Calculated properties

When CH3NCH2 adsorbate on Al3Ta(110), Al-terminated is calculated with rev-vdW-DF2, the closest C(ads)–Ta(surf) contact is 2.43 Å, the closest N(ads)–Al(surf) contact is 1.94 Å, the longest C-H bond length in the adsorbate is 1.11 Å and the longest C-N bond length in the adsorbate is 1.50 Å.
When C2H4 adsorbed on bare Ta(110) (coverage 0.81 per nm², intact) is calculated with rev-vdW-DF2 (remark: at best metastable, as a reacted form is lower in r2SCAN+rVV10), the shortest bond length between an C atom of the adsorbate and an Ta atom of the surface is 2.27 Å.
When C2H2 adsorbed on bare cubic TaN(100), distorted (coverage 0.65 per nm², intact) is calculated with vdW-DF2 (remark: the thin slab distorts; the surface is metastable, as it has a lower form; a bond of the surface opens), the shortest bond length between an C atom of the adsorbate and an Ta atom of the surface is 2.18 Å.
When CO adsorbed on Si-terminated TaSi2(10-12) is calculated with rev-vdW-DF2, the closest C(ads)–Ta(surf) contact is 2.12 Å and the C–O bond distance in the adsorbate is 1.16 Å.
When AlMe3 adsorbed on bare TaC(100) (coverage 0.78 per nm², intact) is calculated with r²SCAN+rVV10, the shortest bond length between an C atom of the adsorbate and an Ta atom of the surface is 2.58 Å, the shortest bond length between an Al atom of the adsorbate and an C atom of the surface is 2.04 Å and the largest adsorption-induced change in Al-C bond length is 0.084 Å.